First-principles data

Crystal & Space group & System & Theory & Remark & Result \\
\hline
C$_2$CuN$_2$S$_2$ & - & iron substituting for copper in a sheet, on 1 of 5 sublattice sites & LDA & not the ground state & substitutional energy -1.6 eV \\
Cd$_3$SSe$_2$ & #8 & neutral cadmium vacancy (site 4 of 6), 36-atom supercell & PBEsol & doubtful & total magnetization of the cell 0.340 μ_B; largest on-site spin moment 0.055 μ_B \\